LDA gives the (100) surface of LaSnO (P4/nmm) (8.1 Å film) a work function of 2.31 eV. r2SCAN predicts that ordered AgGaS0.5Se1.5 (C2) has a V/N of 23.9 Å³/atom. HSE06 gives a neutral F interstitial in NaBiF6 (R-3) (32-atom cell, from the pure elements) (remark: doubtful: it includes the strain energy of another functional's geometry) a defect formation enthalpy ΔH_f of 1.30 eV. PBEsol gives a Ga-on-Cd substitution (Ga_Cd) (site 2 of 4) in Zn2Cd4S3Te3 (P3m1) (1 of 12 replaced) a substitutional energy of 0.91 eV. r2SCAN gives a neutral Al antisite on the Ti site (Al_Ti) in Ti-Al compound TiAl2 (Pmmn) (24-atom supercell) a DOS within ~0.4 eV of E_F of 0.597 states/eV per atom. r2SCAN+rVV10 gives As substituting for Cu in L12 PdCu3 (Pm-3m) (1 in 24) a DOS within ~0.4 eV of E_F of 0.296 states/eV per atom. BLYP gives a Bi-on-Sn substitution (Bi_Sn) (next to 2 Ge and 2 Sn) in ordered Sn0.5Ge0.25Si0.25 (I212121) (1 of 16 replaced) a calculated HOMO-LUMO gap of 0.000 eV. revTPSS predicts that a neutral interstitial Ar atom (Ar_i) in MnRaTeO6 (P312) (27-atom supercell) has a net μ_spin per cell of 9 Bohr magnetons and a highest spin magnetic moment among all atomic sites of 2.729 Bohr magnetons. PBEsol gives the (001) surface of zirconium disulfide (Fd-3m) (t_film = 7.7 Å) an E_surf of 0.58 J m⁻². PBEsol predicts that the (110) surface of Zr4TiC5 (I4/mmm) (6.9 Å film) has an E_surf of 1.78 J m⁻². OFR2 gives Rb2NbCl6 (rubidium niobium chloride) (Fm-3m) a DOS within ~0.4 eV of E_F of 0.813 states/eV per atom. r2SCAN+D3(BJ)-ATM predicts that ZnAl5 (P2/m) has a V/N of 15.5 Å³/atom.